DFT results

1. ClFeKO6 in P312: HSE cell volume per atom 12.7 Å3/atom
2. FeIn2RuSc2 in Amm2: PET-OMat-S (machine-learned potential) cell volume per atom 18.1 Å3/atom
3. Y8Si5C in I-4: GGA-PBEsol cell volume per atom 22.4 Å3/atom
4. As2BaBe2 in I4/mmm: GGA-PBEsol cell volume per atom 19.2 Å3/atom
5. Se4Ta5V in Cmmm: rVV10 cell volume per atom 19.7 Å3/atom
6. O8Si3Sn in C2/m: rigid-ion Morse (force field) cell volume per atom 9.2 Å3/atom
7. rhodium monophosphide in Pnma: GGA-PBEsol cell volume per atom 13.6 Å3/atom
8. CuYZn4 in R3m: SG4 cell volume per atom 16.0 Å3/atom
9. CaGaN3Sr2 in P4/mmm: rev-vdW-DF2 cell volume per atom 18.4 Å3/atom
10. InS4Zr2 in P2/m: HSE cell volume per atom 25.7 Å3/atom
11. Ni5SeZn in P4/mmm: DFT-LDA cell volume per atom 11.7 Å3/atom
12. AsBi3Ga4 in I-42m: DFT-LDA cell volume per atom 28.3 Å3/atom